{"formula": "Pt2B", "sg": "Fddd, orthorhombic", "case": "neutral Pt self-interstitial (Pt_i), supercell of 24 atoms", "xc": "r2SCAN-L", "density of electronic states g(E) within roughly 0.4 eV on either side of the Fermi level [states/eV per atom]": 0.368}